Computed values

Calculations on wurtzite CdSe (+1% biaxial strain in the (10-10) plane) with HSE yield a calculated VBM–CBM gap of 1.50 eV. In experiments on unstrained CdSe (wurtzite, P63mc), the band gap is 1.73 eV (at Γ).

Calculations on VWC in P31m with r2SCAN+SOC yield a calculated VBM–CBM gap of 0.00 eV.

Calculations on LaCuIn2Si in Imm2 with GGA-PBEsol yield a calculated VBM–CBM gap of 0.00 eV.

With HISS, we obtain for Ni₃SnN in Pm3̄m (+3% biaxial strain in the (111) plane) a calculated VBM–CBM gap of 0.00 eV.

With r²SCAN, we obtain for Ga₄P₃Bi in P4̄3m a calculated VBM–CBM gap of 0.31 eV.

Calculations on BaLaNO in R3m with HSE yield a calculated VBM–CBM gap of 1.95 eV.

Calculations on TiMoCN in I4̄m2 with HSE03 yield a calculated VBM–CBM gap of 0.00 eV.

With HSE03, we obtain for MgMoN2 in P63/mmc (+2.4% biaxial strain in the (11-20) plane) a calculated VBM–CBM gap of 1.18 eV.

With PBEsol+D3(BJ), we obtain for 2H-SiC in P63mc (+0.8% uniaxial strain along [1-100]) a calculated VBM–CBM gap of 2.16 eV. In the lab, unstrained SiC (2H, P63mc) shows a band gap of 3.2 eV.

With optB88-vdW, we obtain for TiHfNiAu in P4mm a calculated VBM–CBM gap of 0.00 eV.

Calculations on Sr₂Ag₂AsPO₈ in Amm2 (-2% uniaxial strain along [010]) with DD-RSH-CAM (remark: doubtful: the differences between the cells may be largely numerical noise or rounding) yield a calculated VBM–CBM gap of 5.46 eV.

With GGA-PBEsol, we obtain for Cs₂AuBr in Cmcm a calculated VBM–CBM gap of 0.47 eV.

With HSE, we obtain for WNi3Cd2 in P4/mmm a calculated VBM–CBM gap of 0.00 eV.

Calculations on Ca₂PdSi in Amm2 with LAK yield a calculated VBM–CBM gap of 0.00 eV.

Calculations on MgCdSSe in P3m1 (+3% biaxial strain in the (0001) plane) with GLLB-SC yield a calculated VBM–CBM gap of 2.64 eV.

With r2SCAN+D3(BJ), we obtain for CsHO in Cmc2₁ (-3% biaxial strain in the (001) plane) a calculated VBM–CBM gap of 4.51 eV.

Calculations on tetragonal scheelite BiVO₄ (-1% uniaxial strain along [001]) with RS-DDH yield a calculated VBM–CBM gap of 3.33 eV.

With DD-RSH-CAM, we obtain for Ca₂MgTeO₆ in C2/m a calculated VBM–CBM gap of 6.82 eV.

Calculations on Lu₂C₃N₆ in C2/m with B3PW91 yield a calculated VBM–CBM gap of 3.96 eV.

Calculations on NiAs-type RhBi with vdW-DF yield a calculated VBM–CBM gap of 0.00 eV. Experimentally, RhBi (P63/mmc) has a band gap of 0 eV (B8_1, a metal, no gap).

Calculations on NbPt₂ in Fd3̄m (on the lattice of NbCo2) with HSE12 yield a calculated VBM–CBM gap of 0.00 eV.

With r2SCAN0, we obtain for LuBrI₂ in P2₁/m (+1.5% biaxial strain in the (010) plane) a calculated VBM–CBM gap of 4.42 eV.

Calculations on TeSe₃O₁₂ in P2 (+4.5% shear strain between [001] and [010]) with HLE17 yield a calculated VBM–CBM gap of 1.32 eV.

Calculations on anatase-type SnO₂ with GGA-PBEsol yield a calculated VBM–CBM gap of 1.49 eV. In the lab, SnO2 (phase not stated) shows a band gap of 3.5 eV (approximate value, undoped n-type).